Computed values

Q: What does HSE06 give for non-crystalline Si$_{0.64}$Al$_{0.21}$Ta$_{0.15}$O$_{1.026}$N$_{0.629}$ (remark: a learned potential made the glass)?
A: The calculated band gap E$_g$ including band-tail states is 3.481 eV.